compound  case  theory  remark  piezoelectric tensor component e33 [C/m²]  piezoelectric tensor component e31 [C/m²]  piezoelectric tensor component e15 [C/m²]  effective thin-film piezoelectric coefficient e31,f [C/m²]
wurtzite GaN with La on 8.33% of the cation sites  (0001) film at 0% biaxial strain, one quasi-random Ga44La4N48 cell, single domain  r2SCAN  not checked against measurements  0.86  -0.45  -0.35  -0.71